First-principles data

Compound & System & Functional & Remark & Thermodynamic charge-state transition energy (+2/0) measured from the valence band top of amorphous HfO₂ [eV] \\
\hline
an O vacancy with added 2 H near the interface of amorphous HfO2 on amorphous SiO2 (model 2) & 1.0 Å into the amorphous HfO2 from interface 1 & HISS & one site in one model; the same calculation in HSE06 missed its lab check & 3.84 \\